Calculated properties

Q: What does r²SCAN give for CaGaHSi [P3m1, No. 156]?
A: The distance to the next valence band is 0.19 eV.

Task: estimate the r²SCAN result for B4MoY [Pbam, No. 55].
Answer: distance to the next valence band 0.00 eV

Q: What does r²SCAN give for F2OSn [P21, No. 4]?
A: The distance to the next valence band is 0.00 eV.

Q: What does r2SCAN+rVV10 give for Ac2Li3Se6Y [C2/m, No. 12]?
A: The distance to the next valence band is 0.22 eV.

Q: What does r2SCAN+rVV10 give for AuIKRb [R3m, No. 160]?
A: The distance to the next valence band is 0.62 eV.

Task: estimate the r²SCAN result for RbF3 [P212121].
Answer: distance to the next valence band 0.00 eV

Task: estimate the r²SCAN result for SrTi2O5 [Cmcm].
Answer: distance to the next valence band 0.41 eV

Task: estimate the r²SCAN result for Ba3InO6Rh [R-3c, No. 167].
Answer: distance to the next valence band 0.00 eV